At the v2-sregTM level, Cd₂Zn₂Hg₂S₃Se₃ (Cm, No. 8) shows an orientationally averaged effective hole mass (harmonic average) of 0.208 m₀ and a median optical transition energy of 4.876 eV. At the mBEEF level, LaYbH₂O₄ (Pm, No. 6) (remark: doubtful) shows an orientationally averaged effective hole mass (harmonic average) of 2.197 m₀. According to WC, Ba2AuP (R-3m) (remark: doubtful) has an orientationally averaged effective hole mass (harmonic average) of 1.056 m₀. At the rSCAN level, Au₂AsPO₈ (P4̄, No. 81) shows an orientationally averaged effective hole mass (harmonic average) of 2.725 m₀ and a ΔE_mix vs. I4̄ AuAsO₄ and I4̄ AuPO₄ of 7.476 meV/atom.